Calculated properties

a-InGaZnO4 model prepared by cooling at 270 K/ps, O atom (bonded to 1 In, 1 Ga and 1 Zn; 3.00 Å from the defect) at an O vacancy holding one H (charge +1; as H on metal; the missing O was bonded to 2 In and 1 Ga; nearest metals Ga at 1.5 Å, In at 2.2 Å, In at 2.7 Å, Ga at 3.5 Å and Ga at 3.6 Å) | LAK on r2SCAN geometries (remark: such values missed their lab check; a learned potential made the glass) | quadrupole coupling C_Q of ¹⁷O 5.19 MHz